Computed values

Sr2Ir2Si5Ge [Amm2]; rMS-RPBEl; calculated bandgap 0.00 eV
corundum-type V2O3; r2SCAN+rVV10; density of states within about 0.4 eV of the Fermi energy 0.471 states/eV per atom; spin polarization near the Fermi level 99.04 %; maximum spin magnetic moment on a single atom 1.657 μB [measured: ordered moment 1.2 μB (for V)]
YNiZn4 [P-6m2]; DFT-r2SCAN; density of states within about 0.4 eV of the Fermi energy 0.512 states/eV per atom
Ag3Te [Pm-3m]; rev-vdW-DF2 (remark: doubtful); density of states within about 0.4 eV of the Fermi energy 0.230 states/eV per atom
Si4CGe3 [P-4m2], neutral C vacancy, 64-atom cell; DFT-r2SCAN; mean outward displacement of first-shell atoms from the defect site 0.210 Å; largest displacement of a host atom 0.315 Å
La4 Mn1 O1 Se6 [P6_3mc]; DFT-PBEsol; maximum spin magnetic moment on a single atom 4.176 μB
Ag1 Cu1 O2 (010) [P2_1/c], 6.5 Å film; DFT-r2SCAN; mean NN distance 1.920 Å; height difference between the highest and lowest nuclei in the film 4.958 Å; shortest nearest-neighbor distance 1.800 Å
La6AlTe2 [P-62m], (10-10) surface, 14.9 Å film; r2SCAN+D3(BJ)-ATM; calculated bandgap 0.00 eV
S4 Sn1 Ti1 (001) [P2_1/c], 9.1 Å film; PET-MAD-S 1.6 (machine-learned potential); γ_surf -0.16 J/m²
H1 K1 Na1 P1 (11-20) [P3m1], 9.9 Å film; DFT-HSE06; electron affinity 1.94 eV
InGa6As7 [R3]; DFT-r2SCAN; lattice parameter along the a axis 10.72 Å; length of lattice vector c 9.927 Å
Zr4Ta2SiC4 [C2/m]; DFT-r2SCAN; bulk modulus B 182 GPa
Br3 Cl1 Os1 [Cc], neutral Os monovacancy, 30-atom cell, from the pure elements; mBEEF (remark: doubtful: it includes the strain energy of another functional's geometry); energy of formation 0.43 eV
Ga6Te4SeS, neutral Te vacancy (site 4 of 4) in a sheet, 60-atom cell; DFT-PBEsol (remark: doubtful); ionisation energy 5.39 eV
PdPt23Te12 [Cm]; HSE12s; density of states within about 0.4 eV of the Fermi energy 0.369 states/eV per atom
Lu2PdPtSi2 [Pc]; BEEF-vdW; density of states within about 0.4 eV of the Fermi energy 0.559 states/eV per atom
TaCuAl6 [P4/mmm], neutral Al-on-Ta antisite, 32-atom cell; DFT (LDA); density of states within about 0.4 eV of the Fermi energy 0.445 states/eV per atom
As1 Ga5 In1 N5 [Cm], Sn substitutional on Ga (site 2 of 5), 1 in 15; DFT-HSE06 (remark: doubtful: it includes the strain energy of another functional's geometry); energy of substitution 2.05 eV
CsNbCl6 [R-3m], Ta substituting for Nb, 1 in 4; PET-OMat-S (machine-learned potential); energy of substitution -0.78 eV
Nb6 Pd1 V1 (100) [I4/mmm], 9.1 Å film; SG4; WF 4.31 eV
SrGeN2 [I-42d], neutral Ge-on-Sr antisite, 32-atom cell, from the pure elements; SevenNet-0 (machine-learned potential); energy of formation 2.83 eV
La2FeSnO6 [R-3], neutral Sn vacancy, 40-atom cell; PBEsol+DMFT (remark: not the ground state); largest long-lived d-shell local moment in the paramagnetic state 4.733 μB; maximum instantaneous local moment of a d shell 4.758 μB
La4CuO7 [C2/m]; DFT (LDA) (remark: doubtful: it includes the strain energy of another functional's geometry); formation energy -3.32 eV atom⁻¹
Al1 Au3 In1 (001) [P2_1/m], 16.1 Å film; DFT (LDA); WF 4.23 eV